| crystal | case | functional | remark | result |
|---|---|---|---|---|
| a free-standing (110) film of 8 cation layers cut from polar orthorhombic (Pca21) HfO2 | polar axis c, at +3% biaxial strain, bare | r2SCAN+rVV10 | not checked against measurements | distance between cation planes 1 and 2, counting inward from the surface (average of top and bottom faces) 1.207 angstrom; distance between cation planes 2 and 3, counting inward from the surface (average of top and bottom faces) 2.229 angstrom; distance between cation planes 3 and 4, counting inward from the surface (average of top and bottom faces) 1.410 angstrom; distance between cation planes 4 and 5, counting inward from the surface (average of top and bottom faces) 2.127 angstrom |
| free-standing ZrO2 slab (parent phase: tetragonal P42/nmc, orientation: (112), cation layers: 8) | indices for (a, b, c) = (3.6, 3.6, 5.2) Å, 4 H2O(ads) per 37 Å² on each side | r2SCAN+rVV10 | not checked against measurements; it may have no barrier to the lower form; only metastable | distance between cation planes 1 and 2, counting inward from the surface (average of top and bottom faces) 1.833 angstrom; distance between cation planes 2 and 3, counting inward from the surface (average of top and bottom faces) 1.821 angstrom; distance between cation planes 3 and 4, counting inward from the surface (average of top and bottom faces) 1.837 angstrom; distance between cation planes 4 and 5, counting inward from the surface (average of top and bottom faces) 1.812 angstrom |
| unsupported (110) nanosheet comprising 3 cationic layers of m-Hf0.5Zr0.5O2 (P21/c) | clean surfaces, Hf and Zr occupying alternate lattice planes | r2SCAN+rVV10 | not checked against measurements; it may have no barrier to the lower form; only metastable | d_1,2 (cation layers numbered from the higher-E_vac surface) 1.423 angstrom; d_2,3 (cation layers numbered from the higher-E_vac surface) 2.006 angstrom |